* monoclinic hafnium oxide, Cu–N defect pair (Cu_i–N_O), charge +1, spin 1/2, on the O site with 3 Hf at a mean 2.08 Å, about C1 symmetry, nucleus: Hf with 6 O at 2.05 to 2.25 Å, 1 N at 2.10 Å and 1 Cu at 2.52 Å, 2.52 Å from the atom with the most spin: HSE06 hybrid DFT (remark: hardly checked against measurements for such a metal; the isotropic part lacks core polarization) principal ¹⁷⁷Hf hyperfine value (smallest in size) -6.33 MHz, principal ¹⁷⁷Hf hyperfine value (middle in size) -6.95 MHz, principal ¹⁷⁷Hf hyperfine value (largest in size) -7.30 MHz